Calculated properties

We ran AM05 on rhombohedral ordered Sn0.125Ge0.125Si0.75 in R3m and found that its lowest optical phonon at the zone centre (negative if imaginary) is 81.27 cm⁻¹.